* ordered GaP<sub>0.5</sub>Sb<sub>0.5</sub> (#156), substitutional Mg impurity at the Ga site (Mg<sub>Ga</sub>) (next to 3 P and 1 Sb), 1 of 18 replaced: PBEsol density of states within about 0.4 eV of the Fermi energy 0.107 states/eV per atom
* ZnReTaMg (#216), substitutional Mo impurity at the Re site (Mo<sub>Re</sub>), 1 of 8 replaced: PBEsol density of states within about 0.4 eV of the Fermi energy 0.572 states/eV per atom
* MoZrS4 (P-6m2), Bi substituting for S (next to 3 Mo), 1 in 16: GFN1-xTB (tight binding) (remark: doubtful: it relaxed to a cell whose proportions differ from the given one's by over 8%) density of states within about 0.4 eV of the Fermi energy 0.592 states/eV per atom
* CuO (#131), substitutional N impurity at the O site (N<sub>O</sub>), 6.25% N-doped: AM05 density of states within about 0.4 eV of the Fermi energy 0.528 states/eV per atom
* CoMgO<sub>2</sub> (#166), substitutional Bi impurity at the Co site (Bi<sub>Co</sub>), 25% Bi-doped: PBEsol density of states within about 0.4 eV of the Fermi energy 0.335 states/eV per atom, electron spin polarization in an energy window around E<sub>F</sub> -99.92 %, total spin magnetic moment of the cell 8 Bohr magnetons, maximum spin magnetic moment on a single atom 2.368 Bohr magnetons
* TaTe2 (P63/mmc), Se substituting for Te, 1 in 16: LDA (remark: doubtful: the cells may differ in a second way, such as a distortion that only some of them made, so their differences needn't come from the stated change) density of states within about 0.4 eV of the Fermi energy 0.605 states/eV per atom
* NiCaGeH (#129), substitutional Ga impurity at the Ge site (Ga<sub>Ge</sub>), 25% Ga-doped: r2SCAN density of states within about 0.4 eV of the Fermi energy 0.354 states/eV per atom
* SnCSi6 (R3m): SCAN density of states within about 0.4 eV of the Fermi energy 0.100 states/eV per atom
* TaMoTe4 (P-6m2): optB88-vdW density of states within about 0.4 eV of the Fermi energy 0.431 states/eV per atom
* TaVO<sub>4</sub> (#119): AM05 (remark: doubtful) density of states within about 0.4 eV of the Fermi energy 0.485 states/eV per atom, electron spin polarization in an energy window around E<sub>F</sub> 90.16 %
* MoReS4 (Pmma): optB88-vdW density of states within about 0.4 eV of the Fermi energy 0.452 states/eV per atom
* Pd<sub>2</sub>CaSi<sub>2</sub> (#139): WC density of states within about 0.4 eV of the Fermi energy 0.515 states/eV per atom
* TaFeO<sub>4</sub> (#14): PBEsol (remark: not the ground state) density of states within about 0.4 eV of the Fermi energy 0.434 states/eV per atom, electron spin polarization in an energy window around E<sub>F</sub> -50.41 %, maximum spin magnetic moment on a single atom 3.936 Bohr magnetons [observed: TaFeO4 (P42/mnm): ordered moment 2.96 μB (for Fe, 77 K)]
* ordered Si<sub>0.5</sub>Sn<sub>0.5</sub> (#1): PBE density of states within about 0.4 eV of the Fermi energy 0.099 states/eV per atom
* IrRuBr<sub>6</sub> (#162): vdW-DF-cx density of states within about 0.4 eV of the Fermi energy 0.404 states/eV per atom
* ordered Sn<sub>0.125</sub>Si<sub>0.375</sub>Ge<sub>0.5</sub> (#156), substitutional As impurity at the Ge site (As<sub>Ge</sub>) (site 2 of 4), 1 of 16 replaced: r2SCAN density of states within about 0.4 eV of the Fermi energy 0.121 states/eV per atom